First-principles data

With rev-vdW-DF2, we obtain for the dissociation of RuO(hfac)* into RuO* and hfac* on Ru(0001) (hfac: hexafluoroacetylacetonate) (remark: this method missed its lab check) a forward activation barrier from the adsorbed reactant of 0.71 eV.
Calculations on the surface reaction MoBr2_ads → MoBr_ads + Br_ads on single-crystal Mo(321) with rev-vdW-DF2 (remark: this method missed its lab check) yield a forward activation barrier from the adsorbed reactant of 0.07 eV.
Calculations on the reaction Rh(C2H4)2(acac)* → Rh(C2H4)(acac)* + C2H4* on Rh(211) (acac: acetylacetonate) with optB88-vdW//rev-vdW-DF2 (remark: the same calculation in rev-vdW-DF2 missed its lab check; DFT didn't follow the whole path) yield a forward activation barrier from the adsorbed reactant of 0.30 eV and a saddle-point energy with respect to the gaseous reactant of -2.46 eV.